formula & system & functional & remark & adlayer thickness from the outermost atom of the uncoated surface to that of the adsorbates, disregarding hydrogen [angstrom] \\
\hline
clean Ru(101̄0) & ordered monolayer of the carboxylic acid C13H26O2 (R-COOH → RCOO* + ½ H2, R = dodecyl), 3.49 molecules/nm², 2 per cell & rev-vdW-DF2 & this kind of calculation missed its lab check & 12.1 \\
H-terminated Si(110) (one H per surface Si atom) & ordered monolayer of the alkyne C8H6 (Si-H* + R-C≡CH → Si-CH=CHR*, R = phenyl), 4.79 molecules/nm², 2 per cell & rev-vdW-DF2 & this kind of calculation missed its lab check & 6.6 \\
bare RuAl(110) & ordered monolayer of the amine C12H27N (R-NH2 → RNH2*, R = dodecyl), 3.19 molecules per nm², 2 per cell & rev-vdW-DF2 & this kind of calculation missed its lab check; r2SCAN+rVV10's magnetism here may be an artefact & 10.6 \\
clean Ta-terminated θ-TaN(0001) & ordered monolayer of the phosphonic acid C18H39O3P (R-PO(OH)2 → RPO3H* + ½ H2, R = octadecyl), 4.48 molecules/nm², 1 per cell & rev-vdW-DF2 & this kind of calculation missed its lab check & 20.8 \\
clean Ag(111) & ordered monolayer of the thiol C12H23F3S (R-SH → RS* + ½ H2, R = 12,12,12-trifluorododecyl), 4.63 molecules/nm², 1 per cell & rev-vdW-DF2 & this kind of calculation missed its lab check; without the metal adatoms that real thiolates bind & 15.6 \\
clean TiC(100) surface & ordered monolayer of the thiol C8H18S (R-SH → RS* + ½ H2, R = octyl), 3.57 molecules/nm², 1 per cell & rev-vdW-DF2 & this kind of calculation missed its lab check & 7.8 \\
clean rutile TiO₂ (110) surface & ordered monolayer of the alcohol C10H5F17O (R-OH → RO* + H*, R = 1H,1H,2H,2H-perfluorodecyl, H* on a surface anion), 3.49 molecules/nm², 2 per cell & rev-vdW-DF2 & this kind of calculation missed its lab check; sensitive to the slab's thickness; protons moved, so the layer isn't quite the equation's product & 12.9 \\
clean rutile SnO₂ (110) surface & ordered monolayer of the thiol C10H5F17S (R-SH → RS* + H*, R = 1H,1H,2H,2H-perfluorodecyl, H* on a surface anion), 1.86 molecules/nm², 2 per cell & rev-vdW-DF2 & this kind of calculation missed its lab check; sensitive to the slab's thickness & 8.2 \\
bare RuO2(110) & ordered monolayer of the phosphonic acid C4H11O3P (R-PO(OH)2 → RPO3H* + H*, R = butyl, H* on a surface anion), 3.4 molecules per nm², 2 per cell & rev-vdW-DF2 & this kind of calculation missed its lab check; r2SCAN+rVV10's magnetism here may be an artefact; a proton has passed between the heads, so the equation gives their average form; without spin, though the layer may be magnetic & 5.1 \\
bare AlN(10-10) & ordered monolayer of the thiol C7H8S (R-SH → RS* + H*, R = benzyl, H* on a surface anion), 3.24 molecules per nm², 1 per cell & rev-vdW-DF2 & this kind of calculation missed its lab check & 6.3 \\
bare monoclinic HfO2(001) & ordered monolayer of the phosphonic acid C7H9O3P (R-PO(OH)2 → RPO3H* + H*, R = benzyl, H* on a surface anion), 2.53 molecules per nm², 2 per cell & rev-vdW-DF2 & this kind of calculation missed its lab check; protons moved, so the layer isn't quite the equation's product; includes a rearrangement of the surface & 4.5 \\
clean MgO(100) surface & ordered monolayer of the sulfonic acid C18H38O3S (R-SO3H → RSO3* + H*, R = octadecyl, H* on a surface anion), 3.79 molecules/nm², 1 per cell & rev-vdW-DF2 & this kind of calculation missed its lab check & 18.1 \\
clean Pt(111) & ordered monolayer of the thiol C10H5F17S (R-SH → RS* + ½ H2, R = 1H,1H,2H,2H-perfluorodecyl), 3.75 molecules/nm², 1 per cell & rev-vdW-DF2 & this kind of calculation missed its lab check & 15.5 \\
bare hexagonal La2O3(0001) & ordered monolayer of the alcohol C8H18O (R-OH → RO* + H*, R = octyl, H* on a surface anion), 3.74 molecules per nm², 2 per cell & rev-vdW-DF2 & this kind of calculation missed its lab check; includes a rearrangement of the surface & 7.5 \\
clean Pd(111) & ordered monolayer of the amine C4H11N (R-NH2 → RNH2*, R = butyl), 3.81 molecules/nm², 1 per cell & rev-vdW-DF2 & this kind of calculation missed its lab check; r2SCAN+rVV10's magnetism here may be an artefact & 4.9 \\
bare Ir(111) & ordered monolayer of the carboxylic acid C3H6O2 (R-COOH → RCOO* + ½ H2, R = ethyl), 3.93 molecules per nm², 1 per cell & rev-vdW-DF2 & this kind of calculation missed its lab check & 4.3 \\
clean Re(0001) & ordered monolayer of the amine C18H39N (R-NH2 → RNH2*, R = octadecyl), 3.81 molecules/nm², 1 per cell & rev-vdW-DF2 & this kind of calculation missed its lab check & 17.5 \\
clean W(110) & ordered monolayer of the thiol C6HF5S (R-SH → RS* + ½ H2, R = pentafluorophenyl), 3.54 molecules/nm², 2 per cell & rev-vdW-DF2 & this kind of calculation missed its lab check; a packing with broken molecules is lower, so the layer may not last & 7.3 \\
clean Nb(110) & ordered monolayer of the carboxylic acid C11H5F17O2 (R-COOH → RCOO* + ½ H2, R = 1H,1H,2H,2H-perfluorodecyl), 3.72 molecules/nm², 2 per cell & rev-vdW-DF2 & this kind of calculation missed its lab check; a carboxylate has bent over, and binds through its carbon too & 15.6 \\
bare monoclinic ZrO2(001) & ordered monolayer of the carboxylic acid C19H38O2 (R-COOH → RCOO* + H*, R = octadecyl, H* on a surface anion), 3.73 molecules per nm², 1 per cell & rev-vdW-DF2 & this kind of calculation missed its lab check; includes a rearrangement of the surface & 16.4 \\
clean Al(111) & ordered monolayer of the phosphonic acid C4H11O3P (R-PO(OH)2 → RPO3H* + ½ H2, R = butyl), 4.15 molecules/nm², 2 per cell & rev-vdW-DF2 & this kind of calculation missed its lab check & 7.3 \\
uncovered β-Ga₂O₃ (010) surface & ordered monolayer of the alcohol C12H26O (R-OH → RO* + H*, R = dodecyl, H* on a surface anion), 2.91 molecules/nm², 2 per cell & rev-vdW-DF2 & this kind of calculation missed its lab check & 9.7 \\
clean Au(111) & ordered monolayer of the sulfonic acid C12H26O3S (R-SO3H → RSO3* + ½ H2, R = dodecyl), 4.58 molecules/nm², 1 per cell & rev-vdW-DF2 & this kind of calculation missed its lab check; without the herringbone reconstruction & 15.3 \\
bare wurtzite ZnO(10-10) & ordered monolayer of the thiol C12H23F3S (R-SH → RS* + H*, R = 12,12,12-trifluorododecyl, H* on a surface anion), 2.98 molecules per nm², 1 per cell & rev-vdW-DF2 & this kind of calculation missed its lab check & 11.2 \\
bare Cu(100) & ordered monolayer of the carboxylic acid C13H10O2 (R-COOH → RCOO* + ½ H2, R = biphenyl-4-yl), 3.94 molecules per nm², 2 per cell & rev-vdW-DF2 & this kind of calculation missed its lab check & 10.7 \\
bare GaN(10-10) & ordered monolayer of the sulfonic acid C8H18O3S (R-SO3H → RSO3* + H*, R = octyl, H* on a surface anion), 2.43 molecules per nm², 2 per cell & rev-vdW-DF2 & this kind of calculation missed its lab check & 7.4 \\
(0001) face of beta-Si₃N₄ covered with 6.0 OH and 6.0 NH per nm² & ordered monolayer of the silanetriol C12H25F3O3Si (O-H* + R-Si(OH)3 → O-Si(OH)2R* + H2O, R = 12,12,12-trifluorododecyl), 4 molecules/nm², 2 per cell & rev-vdW-DF2 & this kind of calculation missed its lab check; the silanes aren't cross-linked & 18.0 \\
bare tetragonal SrTiO3(001), SrO-ended & ordered monolayer of the phosphonic acid C6H7O3P (R-PO(OH)2 → RPO3H* + H*, R = phenyl, H* on a surface anion), 3.3 molecules/nm², 1 per cell & rev-vdW-DF2 & this kind of calculation missed its lab check; protons moved, so the layer isn't quite the equation's product & 6.9 \\
clean Ni(111) & ordered monolayer of the carboxylic acid C11H5F17O2 (R-COOH → RCOO* + ½ H2, R = 1H,1H,2H,2H-perfluorodecyl), 3.21 molecules/nm², 1 per cell & rev-vdW-DF2 & this kind of calculation missed its lab check & 14.1 \\